Computed values

AgInSnSe4 in I-4 by r2SCAN+rVV10 => density 5.61 g/cm³, energy above competing phases 6 meV/atom, cohesive energy 3.34 eV/atom
L12 SnNi3 in #221 by DFT (r2SCAN) => density 9.76 g/cm³, energy above competing phases 6 meV/atom, cohesive energy 4.43 eV/atom, states at Fermi level 0.53 per eV per atom
V5C2 in C2/c by DFT (r2SCAN) => density 6.25 g/cm³, energy above competing phases 34 meV/atom, cohesive energy 5.94 eV/atom, states at Fermi level 0.39 per eV per atom
copper vanadium oxide Cu5V2O10 in #14 by r2SCAN+U => density 4.88 g/cm³, energy above competing phases 9 meV/atom; vs measured: density 5 g/cm³ (stoiberite, synthetic, specific gravity)
NaSr2Au4 intermetallic in #166 by DFT (r2SCAN) => density 9.29 g/cm³, cohesive energy 3.28 eV/atom, states at Fermi level 0.41 per eV per atom
Ru2MnAl in Fm-3m by DFT (r2SCAN) => density 8.97 g/cm³, energy above competing phases -40 meV/atom, cohesive energy 5.34 eV/atom, states at Fermi level 0.41 per eV per atom
samarium gold arsenide SmAuAs2 in #62 by DFT (r2SCAN) => density 9.65 g/cm³, energy above competing phases 55 meV/atom, states at Fermi level 0.11 per eV per atom
ZrSb2H in #160 by optB86b-vdW => density 6.68 g/cm³, energy above competing phases 173 meV/atom, states at Fermi level 0.36 per eV per atom
palladium germanide Pd5Ge2 in #15 by DFT (r2SCAN) => density 10.46 g/cm³, energy above competing phases 49 meV/atom, cohesive energy 4.47 eV/atom, states at Fermi level 0.30 per eV per atom
AcNi2Sn2 intermetallic in #70 by DFT (r2SCAN) => density 8.78 g/cm³, energy above competing phases 22 meV/atom, cohesive energy 4.38 eV/atom, states at Fermi level 0.74 per eV per atom
potassium lead indium oxide K2PbIn2O6 in #63 by DFT (r2SCAN) => density 5.73 g/cm³, energy above competing phases -10 meV/atom, cohesive energy 4.00 eV/atom
B2 IrSc in #221 by revTPSS => density 12.07 g/cm³, states at Fermi level 0.20 per eV per atom
Hf6Rh7Ga16 in Fm-3m by DFT (r2SCAN) => density 10.51 g/cm³, energy above competing phases 46 meV/atom, cohesive energy 4.85 eV/atom, states at Fermi level 0.47 per eV per atom
HfZr2Cu intermetallic in #63 by DFT (r2SCAN) => density 8.75 g/cm³, energy above competing phases 59 meV/atom, cohesive energy 5.46 eV/atom, states at Fermi level 0.99 per eV per atom
TaW2C2 in R-3m by DFT (r2SCAN) => density 15.96 g/cm³, energy above competing phases 118 meV/atom, cohesive energy 8.05 eV/atom, states at Fermi level 0.34 per eV per atom
bismuth magnesium selenide Bi4MgSe7 in #164 by r2SCAN+rVV10 => density 7.06 g/cm³, cohesive energy 3.16 eV/atom